Compound, Symmetry, Method, Cell volume per atom [Å³ per atom]
Pd5 Sb1 Zn2, #42, DFT-r2SCAN, 15.3
Ba1 Li1 O3 Pr1, #11, DFT-r2SCAN, 16.6
I4 Np1, #15, r2SCAN+rVV10, 43.8
ZrCo4P2, P42/mnm, DFT-r2SCAN, 12.0
FrPbBi, Imm2, r2SCAN+rVV10, 43.5
Fr2 K1 Nb1 Te4, #121, r2SCAN+rVV10, 45.2
Al1 Sc14 Zr1, #38, DFT-r2SCAN, 24.1
Ag3 Cu2 Zn7, #10, DFT-r2SCAN, 14.8